Calculated properties

According to PET-MAD-S 1.6 (machine-learned potential), an ultrathin sheet of HfSTe has a highest zone-centre vibration of the computed cell of 284.7 cm⁻¹. At the PBE level, the (110) surface of SnGe in F-43m (4.4 Å film, hydrogen-capped) shows a calculated smallest direct gap of 1.686 eV. At the MACE-MPA-0 (machine-learned potential) level, a neutral C interstitial in tetragonal LaC2 in I4/mmm (24-atom cell, C-rich) shows a formation energy of 1.15 eV. According to PBEsol, KH₂OBr₃ in Pc has a formation energy of -1.08 eV/atom. According to PBE, B1 ZrN(001) (film 6.9 angstroms in thickness) has a work function of 2.21 eV. In the lab, ZrN (Fm-3m) shows a work function of 3.9 eV. According to PBEsol, NbP in P63/mmc has a lattice constant a of 3.273 Å and a lattice constant c of 6.690 Å. At the PBE level, baddeleyite-type TiO₂ in P2₁/c (remark: doubtful: it includes the strain energy of another functional's geometry) shows a formation energy of -3.00 eV/atom. Experiment gives TiO2 (phase not stated) a formation enthalpy of -944 kJ/mol, or -3.261 eV/atom (298 K). According to PBEsol, FeNiHfTiO₆ in R3 has a volume of 10.6 Å³/atom.